Computed values

When the etch step (*O)2Si(OH)2 + H2O(g) + H2O(g) → (*O)Si(OH)3 + *OH + H2O(g) (H2O breaking the Si-O back bond, with a second H2O as the proton's relay; once the site has reacted with 1 H2O) on α-quartz SiO2(10-10) with a vicinal silanol density of 7.6 nm⁻² (cell area 1.31 nm²) is calculated with r²SCAN+rVV10, the Si-O distance at the transition state (a bond that the reaction forms) is 1.74 Å, the transition-state O-H distance, shorter of the two bonds made is 1.07 angstrom, the O-H distance at the TS (longer of the two bonds formed) is 1.46 angstrom, the O-H bond length at the saddle point, shorter of two broken bonds is 1.07 angstrom, the O···H distance in the TS, longer of the two bonds that break is 1.42 angstrom and the silicon–oxygen separation in the transition state for the bond that breaks is 1.84 angstrom.